Calculated properties

With a learned potential, harmonic, on a structure that the potential relaxed and DFT didn't, we obtain for Ti6Sn5 (space group P6_3/mmc) a lowest optical phonon at Γ (negative if imaginary) by a learned potential of 60 cm⁻¹, a highest phonon at Γ without the LO shift by a learned potential of 305 cm⁻¹, a lowest phonon among the waves that double the cell (negative if imaginary) by a learned potential of 53 cm⁻¹, a most imaginary phonon (negative, or 0 if there is none) by a learned potential of 0 cm⁻¹, a top of the phonon spectrum by a learned potential of 305 cm⁻¹ and a mean phonon frequency by a learned potential of 169 cm⁻¹. With a learned potential, harmonic, on a structure that the potential relaxed and DFT didn't, we obtain for TlSr8Cu15O16 (space group C2/m) a lowest optical phonon at Γ (negative if imaginary) by a learned potential of -46 cm⁻¹, a highest phonon at Γ without the LO shift by a learned potential of 674 cm⁻¹, a lowest phonon among the waves that double the cell (negative if imaginary) by a learned potential of -78 cm⁻¹, a most imaginary phonon (negative, or 0 if there is none) by a learned potential of -78 cm⁻¹ and a top of the phonon spectrum by a learned potential of 690 cm⁻¹. Calculations on TaNb2O7F (space group Cmmm) with a learned potential, harmonic, on a structure that the potential relaxed and DFT didn't yield a lowest optical phonon at Γ (negative if imaginary) by a learned potential of -348 cm⁻¹, a highest phonon at Γ without the LO shift by a learned potential of 896 cm⁻¹, a lowest phonon among the waves that double the cell (negative if imaginary) by a learned potential of -324 cm⁻¹, a most imaginary phonon (negative, or 0 if there is none) by a learned potential of -348 cm⁻¹ and a top of the phonon spectrum by a learned potential of 1075 cm⁻¹. With a learned potential, harmonic, on a structure that the potential relaxed and DFT didn't, we obtain for La36NbW5O72 (space group P-1) (element: Nb) a lowest optical phonon at Γ (negative if imaginary) by a learned potential of -1095 cm⁻¹, a highest phonon at Γ without the LO shift by a learned potential of 766 cm⁻¹, a most imaginary phonon (negative, or 0 if there is none) by a learned potential of -1095 cm⁻¹ and a top of the phonon spectrum by a learned potential of 776 cm⁻¹. Calculations on BaMgO2 (space group R-3m) with a learned potential, harmonic, on a structure that the potential relaxed and DFT didn't yield a lowest optical phonon at Γ (negative if imaginary) by a learned potential of 113 cm⁻¹, a highest phonon at Γ without the LO shift by a learned potential of 488 cm⁻¹, a lowest phonon among the waves that double the cell (negative if imaginary) by a learned potential of -19 cm⁻¹, a most imaginary phonon (negative, or 0 if there is none) by a learned potential of -19 cm⁻¹ and a top of the phonon spectrum by a learned potential of 582 cm⁻¹. With a learned potential, harmonic, on a structure that the potential relaxed and DFT didn't, we obtain for Mg8FeAl15O32 (space group R-3m) a lowest optical phonon at Γ (negative if imaginary) by a learned potential of 174 cm⁻¹, a highest phonon at Γ without the LO shift by a learned potential of 806 cm⁻¹, a lowest phonon among the waves that double the cell (negative if imaginary) by a learned potential of 120 cm⁻¹, a most imaginary phonon (negative, or 0 if there is none) by a learned potential of 0 cm⁻¹, a top of the phonon spectrum by a learned potential of 849 cm⁻¹ and a mean phonon frequency by a learned potential of 476 cm⁻¹. With a learned potential, harmonic, on a structure that the potential relaxed and DFT didn't, we obtain for MnGe3S8F48 (space group C2/m) a lowest optical phonon at Γ (negative if imaginary) by a learned potential of 31 cm⁻¹, a highest phonon at Γ without the LO shift by a learned potential of 952 cm⁻¹, a lowest phonon among the waves that double the cell (negative if imaginary) by a learned potential of 23 cm⁻¹, a most imaginary phonon (negative, or 0 if there is none) by a learned potential of 0 cm⁻¹, a top of the phonon spectrum by a learned potential of 957 cm⁻¹ and a mean phonon frequency by a learned potential of 364 cm⁻¹. Calculations on SrRuO4 (space group I4_1/a) with a learned potential, harmonic, on a structure that the potential relaxed and DFT didn't yield a lowest optical phonon at Γ (negative if imaginary) by a learned potential of 78 cm⁻¹, a highest phonon at Γ without the LO shift by a learned potential of 838 cm⁻¹, a lowest phonon among the waves that double the cell (negative if imaginary) by a learned potential of 51 cm⁻¹, a most imaginary phonon (negative, or 0 if there is none) by a learned potential of 0 cm⁻¹, a top of the phonon spectrum by a learned potential of 840 cm⁻¹ and a mean phonon frequency by a learned potential of 322 cm⁻¹. Calculations on Li3Mn3Ti2O10 (space group P-1) with a learned potential, harmonic, on a structure that the potential relaxed and DFT didn't yield a lowest optical phonon at Γ (negative if imaginary) by a learned potential of 36 cm⁻¹, a highest phonon at Γ without the LO shift by a learned potential of 749 cm⁻¹, a lowest phonon among the waves that double the cell (negative if imaginary) by a learned potential of 25 cm⁻¹, a most imaginary phonon (negative, or 0 if there is none) by a learned potential of 0 cm⁻¹, a top of the phonon spectrum by a learned potential of 805 cm⁻¹ and a mean phonon frequency by a learned potential of 389 cm⁻¹. With a learned potential, harmonic, on a structure that the potential relaxed and DFT didn't, we obtain for β-W-type Nb3In a lowest optical phonon at Γ (negative if imaginary) by a learned potential of 50 cm⁻¹, a highest phonon at Γ without the LO shift by a learned potential of 199 cm⁻¹, a lowest phonon among the waves that double the cell (negative if imaginary) by a learned potential of -52 cm⁻¹, a most imaginary phonon (negative, or 0 if there is none) by a learned potential of -52 cm⁻¹ and a top of the phonon spectrum by a learned potential of 199 cm⁻¹.